Simulation summary

Compound	Space group	System	Functional	Remark	Result
Tl2Cs2BrCl5	I4mm	-	GGA-PBEsol	-	volume per atom 34.6 Å^3/atom
NiCoGeSi	P21/m	(010) slab, 4.9 Å film	RPBE	doubtful: it includes the strain energy of another functional's geometry	surface energy per unit area 1.67 J/m2